Simulation summary

Task: estimate the v2-sregTM result for GaAl4P4Sb (C2).
Answer: harmonic mean of the directional hole effective masses 0.374 m0

Q: What does LAK give for InAlPSb (P3m1)?
A: The harmonic mean of the directional hole effective masses is 0.247 m0.

Q: What does r²SCAN+SOC give for Fr3YLu2S6 (C2/m)?
A: The harmonic mean of the directional hole effective masses is 0.618 m0 and the ΔE_mix vs. R-3m FrLuS2 and R-3m FrYS2 is 0.852 meV per atom.

Q: What does r²SCAN+D3(BJ) give for Mg2VI6 (C2/m)?
A: The harmonic mean of the directional hole effective masses is 2.901 m0 and the maximum local spin moment is 2.794 μB.

Task: estimate the SOGGA result for UO2F2 (uranyl difluoride) (R-3m).
Answer: harmonic mean of the directional hole effective masses 3.939 m0

Task: estimate the SCAN+rVV10 result for LiAg3Lu4Te8 (P-3m1).
Answer: harmonic mean of the directional hole effective masses 0.216 m0 and ΔE_mix vs. P-3m1 LiLuTe2 and P-3m1 AgLuTe2 1.992 meV per atom

Q: What does rVV10 give for a 2D sheet of InGeTe3 (P-31m) (4 monolayers) (remark: doubtful: the gap is so narrow that the bands may be inverted)?
A: The harmonic mean of the directional hole effective masses is 0.322 m0.

Measurements on CaZrO3 (Pnma) find a Young's modulus of 180 GPa (ceramic).
Q: What does DFT-PBEsol give for CaZrO3 (R3c)?
A: The harmonic mean of the directional hole effective masses is 2.057 m0, the VRH shear modulus G is 75.43 GPa, the VRH-averaged elastic modulus E is 194.5 GPa, the C11 is 286.5 GPa and the C12 is 127.7 GPa.

Task: estimate the TASK result for CsBiSTe (R3m) (remark: doubtful).
Answer: harmonic mean of the directional hole effective masses 0.790 m0

Task: estimate the r²SCAN+rVV10 result for Li2Cu2TiS4 (I-42m).
Answer: harmonic mean of the directional hole effective masses 0.909 m0

Task: estimate the r²SCAN+rVV10 result for Ag2GaBO4 (I-4) (remark: doubtful).
Answer: harmonic mean of the directional hole effective masses 3.034 m0

Q: What does DFT-r2SCAN give for Fr2Se3 (Cmc2_1)?
A: The harmonic mean of the directional hole effective masses is 2.620 m0.

Q: What does rVV10 give for a sheet of ZrSn2S6 (P-31m) (3 layers)?
A: The harmonic mean of the directional hole effective masses is 1.854 m0.

Task: estimate the DFT (LDA) result for a 2D sheet of Sn4PtS10 (C2/m) (number of layers: 1).
Answer: harmonic mean of the directional hole effective masses 0.653 m0

Task: estimate the DFT (LDA) result for Li6NCl3 (P-3m1).
Answer: harmonic mean of the directional hole effective masses 1.138 m0

Task: estimate the DFT-PBEsol result for Rb4Al3InBi4H4 (P3m1).
Answer: harmonic mean of the directional hole effective masses 0.071 m0 and ΔE_mix vs. P3m1 RbInBiH and P3m1 RbAlBiH 1.233 meV per atom

Task: estimate the TASK result for Hf2SnSiO8 (Imm2).
Answer: harmonic mean of the directional hole effective masses 1.535 m0

Q: What does DFT (LDA) give for Sn2HfSiO6 (R3)?
A: The harmonic mean of the directional hole effective masses is 0.475 m0.

Task: estimate the DFT-r2SCAN result for Fr4Na3LiTe4 (I-42m).
Answer: harmonic mean of the directional hole effective masses 0.905 m0 and ΔE_mix vs. P4/nmm FrNaTe and P4/nmm FrLiTe 6.798 meV per atom

Q: What does DFT-PBEsol give for Ba4N2ClI (C2/m) (remark: doubtful: it relaxed to a cell whose proportions differ from the given one's by over 8%)?
A: The harmonic mean of the directional hole effective masses is 1.444 m0.

Q: What does DFT-r2SCAN give for Mn2ZrWO8 (Cmmm) (remark: not the ground state)?
A: The harmonic mean of the directional hole effective masses is 0.687 m0 and the maximum local spin moment is 3.469 μB.

Task: estimate the vdW-DF result for LuScV2O8 (I-4) (remark: doubtful).
Answer: harmonic mean of the directional hole effective masses 2.010 m0

Task: estimate the DFT-HSE06 result for SrCaNCl (R3m) (remark: doubtful).
Answer: harmonic mean of the directional hole effective masses 2.691 m0

Q: What does r²SCAN+rVV10 give for a 2D sheet of Ge2ZrF8 (C2/m) (number of layers: 1) (remark: doubtful)?
A: The harmonic mean of the directional hole effective masses is 1.699 m0.

Q: What does DFT-HSE06 give for RbKPtTe2 (Imm2)?
A: The harmonic mean of the directional hole effective masses is 0.527 m0, the VRH shear modulus G is 10.12 GPa, the VRH-averaged elastic modulus E is 26.59 GPa, the ν_VRH is 0.314, the polycrystalline P-wave velocity is 2.591 km/s and the polycrystalline transverse sound velocity is 1.350 km/s.

Task: estimate the r²SCAN+rVV10 result for AsSe2 (C2/m).
Answer: harmonic mean of the directional hole effective masses 0.429 m0

Q: What does DFT-PBEsol give for InAlGa2P3Sb (Pm) (remark: doubtful: the gap is so narrow that the bands may be inverted)?
A: The harmonic mean of the directional hole effective masses is 0.129 m0.

Q: What does DFT-r2SCAN give for Zn2Cd3HgS4Se2 (P1)?
A: The harmonic mean of the directional hole effective masses is 0.305 m0 and the ΔE_mix vs. P1 Cd3Hg3S4Se2 and P1 Zn3Cd3S4Se2 is -4.814 meV per atom.

Task: estimate the TPSS result for Al3PAs2 (Cmc21).
Answer: harmonic mean of the directional hole effective masses 0.378 m0

Task: estimate the DFT-HSE06 result for perovskite caesium calcium hydride.
Answer: harmonic mean of the directional hole effective masses 0.927 m0, VRH shear modulus G 20.13 GPa, VRH-averaged elastic modulus E 47.39 GPa, C11 50.61 GPa, C12 11.40 GPa and C44 20.48 GPa

Q: What does DFT-PBEsol give for LiAgMoO4 (I-4) (remark: doubtful)?
A: The harmonic mean of the directional hole effective masses is 8.995 m0.

Task: estimate the r²SCAN+D3(BJ) result for a 2D sheet of BiSBr (bismuth sulfide bromide) (P2_1/m) (number of layers: 1).
Answer: harmonic mean of the directional hole effective masses 1.016 m0